Calculated properties

Crystal, Case, Theory, Calculated electronic band gap [eV]
Ru5 W1, "slab model of the (10-10) surface, about 8 Å thick ({11-20} on the underlying hexagonal axes), with Cu for the outermost Ru", HSE06, 0.0